Simulation summary

[r²SCAN with spin–orbit coupling] Ba4TeSe2S (Imma): valence-band spin-splitting energy = 0.00 meV, coefficient α of the SOC-induced valence-band spin splitting = 0.00 eV Å, spin splitting ΔCB = 0.00 meV, spin-splitting strength α in the conduction band = 0.00 eV Å
[r²SCAN with spin–orbit coupling] C4H4BrCsN2O3 (#14): valence-band spin-splitting energy = 0.00 meV, coefficient α of the SOC-induced valence-band spin splitting = 0.00 eV Å, spin splitting ΔCB = 0.00 meV, spin-splitting strength α in the conduction band = 0.00 eV Å
[r²SCAN with spin–orbit coupling] paraelectric thiourea (CH4N2S): valence-band spin-splitting energy = 0.00 meV, coefficient α of the SOC-induced valence-band spin splitting = 0.00 eV Å, spin splitting ΔCB = 0.00 meV, spin-splitting strength α in the conduction band = 0.00 eV Å
[r²SCAN with spin–orbit coupling] HgZrF6 (Fm-3m): valence-band spin-splitting energy = 0.00 meV, coefficient α of the SOC-induced valence-band spin splitting = 0.00 eV Å, spin splitting ΔCB = 0.00 meV, spin-splitting strength α in the conduction band = 0.00 eV Å